Compound; System; Method; Remark; CQ(⁹¹Zr) [MHz]
monoclinic zirconia; Cu_{Zr}, charge +2, spin 3/2, about C1 symmetry, nucleus: Zr with 7 O at 2.04 to 2.36 Å, 2.36 Å from the atom with the most spin; r2SCAN on HSE06 geometries; "not checked against measurements; a lower, rearranged state exists; the ground state is unsure"; -33.9